Computed values

Hg3S2Se [I-4m2] by SG4 -> ΔE relative to the P-4m2 ordered structure (22% unlike pairs) 0.697 meV/atom